LiAlS2 (lithium aluminum disulfide) (R3m), neutral H at an interstitial site (H_i), 28-atom supercell by GGA-PBEsol => largest displacement of a host atom 0.322 Å
alpha-cristobalite silicon(IV) oxide (P41212), neutral O interstitial (O_i), 24-atom supercell by GGA-PBEsol => largest displacement of a host atom 0.643 Å
SiC (carborundum) (Amm2), neutral C vacancy (VC) (next to 2 C), (001) biaxial strain ε = +3% (indexed on the ordered crystal's axes), 32 atoms per cell by GGA-PBEsol => largest displacement of a host atom 0.258 Å
TiB (titanium monoboride) (Pnma), neutral O at an interstitial site (O_i), 32-atom supercell by r²SCAN => largest displacement of a host atom 0.398 Å
WN (P63/mmc), neutral N interstitial, 32-atom cell by GGA-PBEsol => largest displacement of a host atom 0.663 Å
Al2GaInN4 (P-42m), neutral N interstitial (N_i), 32-atom supercell by r²SCAN => largest displacement of a host atom 0.679 Å
NbS4W (P-6m2), neutral W interstitial (W_i), 24-atom supercell by PBE+D3(BJ) => largest displacement of a host atom 0.178 Å
MoS4Ti (P-6m2), neutral H at an interstitial site (H_i), 24-atom supercell by r²SCAN+D3(BJ) => largest displacement of a host atom 0.128 Å
TiN (titanium(III) nitride), neutral N interstitial (N_i), 54-atom supercell by LDA => largest displacement of a host atom 0.648 Å
NbO (niobium(II) oxide) (Pm-3m), neutral H at an interstitial site (H_i), 24-atom supercell by GGA-PBEsol => largest displacement of a host atom 0.005 Å
MgO (magnesium monoxide), neutral Li at an interstitial site (Li_i), 54-atom supercell by LDA => largest displacement of a host atom 0.224 Å
Ge2NiPd (Pmn21), neutral Ni interstitial (Ni_i), 32-atom supercell by GGA-PBEsol => largest displacement of a host atom 0.262 Å
ordered Zr0.5Ti0.5N (P3m1), neutral N interstitial (N_i), 36-atom supercell by r²SCAN => largest displacement of a host atom 0.651 Å
YPtGa3 (I-4m2), neutral O interstitial, 25-atom cell by r²SCAN => largest displacement of a host atom 0.250 Å
PdSSe (Pca21), neutral O at an interstitial site (O_i), 24-atom supercell by rev-vdW-DF2 => largest displacement of a host atom 0.456 Å
ordered Sn0.25Si0.25Ge0.5 (R3m), neutral F at an interstitial site (F_i), 32-atom supercell by GGA-PBEsol => largest displacement of a host atom 0.040 Å
ordered MoS1.5Te0.5 (P3m1), neutral Mo interstitial (Mo_i), 24-atom supercell by r²SCAN+rVV10 (remark: doubtful: the cells may differ in a second way, such as a distortion that only some of them made, so their differences needn't come from the stated change) => largest displacement of a host atom 1.003 Å
Sc3InN4 (R-3m), neutral Li interstitial, 32-atom cell by GGA-PBEsol => largest displacement of a host atom 0.313 Å
BGaP2 (P3m1), neutral P interstitial (P_i), 36-atom supercell by GGA-PBEsol => largest displacement of a host atom 0.907 Å
S3SnSr (Pnma), neutral S vacancy (VS) (next to 2 Sn), 40-atom supercell by r²SCAN => largest displacement of a host atom 0.803 Å
Bi3SSbTe5 (P1), neutral O at an interstitial site (O_i), 30-atom supercell by PBE+D3(BJ) => largest displacement of a host atom 0.542 Å
ordered GaAs0.75P0.25 (P-43m), neutral Cu at an interstitial site (Cu_i), 32-atom supercell by GGA-PBE => largest displacement of a host atom 0.065 Å
Bi2ClLuO4 (P4/mmm), neutral Bi interstitial (Bi_i), 32-atom supercell by GGA-PBE => largest displacement of a host atom 2.474 Å
gamma-zirconium monohydride (P42/mmc), neutral H interstitial (H_i), 32-atom supercell by GGA-PBEsol => largest displacement of a host atom 0.047 Å